Formula & Case & Method & Distance from the sheet's mid-plane [Å] & QTAIM charge of Al [e] & Hirshfeld moment on Al [μ_B] & Spin moment of the whole cell (N↑ − N↓) [μ_B] & r_min(Al–O) [Å] & r_min(Al–C) [Å] \\
\hline
Al adatom on freestanding O-doped divacancy graphene with 4 O atoms substituted at the vacancy edge & most stable binding configuration & r2SCAN+rVV10 & 0.78 & 1.76 & 0.65 & 1 & 1.75 & 1.98 \\